Computed values

orthorhombic ordered W0.5Mo0.5O3 (space group #25), uniaxial strain ε = -1.5% along [100] by PBE -> largest W–ligand distance in the first coordination shell 1.909 angstrom, average transverse strain 0.586 %